- methylated amorphous SiO2 (a model of SiOCH), with 2.8 Si-CH3 and 1.4 OH per nm², reaction C3H9Si* + H2O → C3H10OSi + H* at a full inhibitor layer of (dimethylamino)trimethylsilane (bound by SiMe3(NMe2) + H* → SiC3H9* + C2H7N; 0.7 per nm²), 1.45 nm² cell, gas at 10 Pa: transition-state theory on optB88-vdW//r²SCAN+rVV10 (remark: r2SCAN+rVV10 missed its lab check on layers' densities and losses; one patch of a glass that a learned potential made; the slab may have a lower form) Arrhenius E_a of the reaction from the adsorbed state at 250 °C 1.35 eV, base-10 logarithm of the unimolecular rate constant from the adsorbed state in s⁻¹ at 250 °C -3.3, common logarithm of the rate coefficient for the reverse process (per second) at 250 °C -3.1, Arrhenius-form activation energy for release of the gaseous product from the surface at 250 °C 0.97 eV, log10 of the first-order rate constant for desorption of the gaseous product in s⁻¹ at 250 °C 8.2, lg of the reactive collision probability at the surface at 250 °C -15.5
- clean W(110), reaction SiH2(NEt2)2 → SiH(NEt2)2* + H* (SiH2(NEt2)2 = bis(diethylamino)silane), surface cell area 1.13 nm², p = 10 Pa: transition-state theory on rev-vdW-DF2//r²SCAN+rVV10 (remark: this method missed its lab check on sticking probabilities; crowded by its periodic images) Arrhenius E_a of the reaction from the adsorbed state at 250 °C 0.07 eV, base-10 logarithm of the unimolecular rate constant from the adsorbed state in s⁻¹ at 250 °C 12.7
- amorphous Al2O3 with 7.2 OH per nm², reaction O-H* + Mo(NMe2)4 → O-Mo(NMe2)3* + HNMe2 (Mo(NMe2)4 = tetrakis(dimethylamido)molybdenum) at a full inhibitor layer of acetylacetone (enol) (bound by Hacac + OH* → C5H7O2* + H2O; 3.6 per nm²), 1.11 nm² cell, gas at 10 Pa: transition-state theory on optB88-vdW//r²SCAN+rVV10 (remark: not checked against measurements; a surface atom is drawn up, over an unknown barrier; an unconfirmed saddle; one patch of a glass that a learned potential made; the slab has a lower form; with estimated vibrations) Arrhenius E_a of the reaction from the adsorbed state at 250 °C 2.98 eV, base-10 logarithm of the unimolecular rate constant from the adsorbed state in s⁻¹ at 250 °C -19.2, common logarithm of the rate coefficient for the reverse process (per second) at 250 °C 4.4, lg of the reactive collision probability at the surface at 250 °C -30.4
- OH-terminated amorphous HfO2 (6.7 OH nm⁻²), reaction O-H* + HfCl4 → O-HfCl3* + HCl at a full inhibitor layer of iodoethane (bound by EtI → C2H5* + I*; 1.7 per nm²), less one molecule per cell,, surface cell area 1.19 nm², p = 10 Pa: transition-state theory on optB88-vdW//r²SCAN+rVV10 (remark: not checked against measurements; one patch of a glass that a learned potential made; with estimated vibrations) Arrhenius E_a of the reaction from the adsorbed state at 250 °C 1.43 eV, base-10 logarithm of the unimolecular rate constant from the adsorbed state in s⁻¹ at 250 °C -0.7, common logarithm of the rate coefficient for the reverse process (per second) at 250 °C 5.3, Arrhenius-form activation energy for release of the gaseous product from the surface at 250 °C 0.54 eV, log10 of the first-order rate constant for desorption of the gaseous product in s⁻¹ at 250 °C 9.1, lg of the reactive collision probability at the surface at 250 °C 0.0
- bare Cu(111), reaction [C2H5S]* + HfCl4 → Cl* + [C2H5S]HfCl3 at a full inhibitor layer of ethanethiol (bound by EtSH → C2H5S* + ½ H2; 6.1 per nm²), 1.48 nm² cell, gas at 10 Pa: transition-state theory on r²SCAN+rVV10 (remark: not checked against measurements; a lower path may exist; from a constrained structure, not a true saddle; the top may be a constrained point on the way into the layer; with estimated vibrations) Arrhenius E_a of the reaction from the adsorbed state at 250 °C 1.06 eV, log10 of the pre-exponential factor for the reaction from the adsorbed state in s⁻¹ at 250 °C 12.7, base-10 logarithm of the unimolecular rate constant from the adsorbed state in s⁻¹ at 250 °C 2.5, common logarithm of the rate coefficient for the reverse process (per second) at 250 °C 11.5, lg of the reactive collision probability at the surface at 250 °C -12.0
- clean Mo(110), reaction EtI → I* + C2H5* (EtI = iodoethane), surface cell area 1.12 nm², p = 10 Pa: transition-state theory on rev-vdW-DF2//r²SCAN+rVV10 (remark: this method missed its lab check on sticking probabilities; a lower path may exist; with estimated vibrations) Arrhenius E_a of the reaction from the adsorbed state at 250 °C 0.05 eV, base-10 logarithm of the unimolecular rate constant from the adsorbed state in s⁻¹ at 250 °C 11.4, common logarithm of the rate coefficient for the reverse process (per second) at 250 °C -6.9, lg of the reactive collision probability at the surface at 250 °C 0.0
- clean Ru(0001), reaction Ru(EtCp)2 → C14H17Ru* + H* (by C-H scission; Ru(EtCp)2 = bis(ethylcyclopentadienyl)ruthenium) at a full inhibitor layer of acetic acid (bound by AcOH → C2H3O2* + ½ H2; 7.6 per nm²), surface cell area 1.57 nm², p = 10 Pa: transition-state theory on rev-vdW-DF2//r²SCAN+rVV10 (remark: not checked against measurements; from a constrained structure, not a true saddle; the inhibitors move aside, over an unknown barrier; with estimated vibrations) Arrhenius E_a of the reaction from the adsorbed state at 250 °C 3.50 eV, base-10 logarithm of the unimolecular rate constant from the adsorbed state in s⁻¹ at 250 °C -20.9, lg of the reactive collision probability at the surface at 250 °C -36.2
- amorphous Si3N4 with 4.3 NH2 and 4.3 NH per nm², reaction B2H6 → B2H6* (in which its B-H bond parts), 1.16 nm² cell, gas at 10 Pa: transition-state theory on rev-vdW-DF2//r²SCAN+rVV10 (remark: this method missed its lab check on sticking probabilities; its edge-sharing tetrahedra may be unusually reactive; one patch of a glass that a learned potential made; the slab has a lower form) Arrhenius E_a of the reaction from the adsorbed state at 250 °C 0.09 eV, base-10 logarithm of the unimolecular rate constant from the adsorbed state in s⁻¹ at 250 °C 10.7, log10 of the forward turnover frequency in s⁻¹ at 250 °C, neglecting the reverse reaction 3.1
- bare TiN(100), reaction [C4H10O3P]* + Ru(chd)(CO)3 → [C4H10O3P]Ru(chd)(CO)2* + CO (Ru(chd)(CO)3 = tricarbonyl(1,3-cyclohexadiene)ruthenium) at a full inhibitor layer of butylphosphonic acid (bound by BuPO3H2 → PC4H10O3* + ½ H2; 5.6 per nm²), 1.78 nm² cell, gas at 10 Pa: transition-state theory on rev-vdW-DF2//r²SCAN+rVV10 (remark: not checked against measurements; from a constrained structure, not a true saddle; its electronic state is in doubt; with estimated vibrations) Arrhenius E_a of the reaction from the adsorbed state at 250 °C 8.33 eV, base-10 logarithm of the unimolecular rate constant from the adsorbed state in s⁻¹ at 250 °C -68.9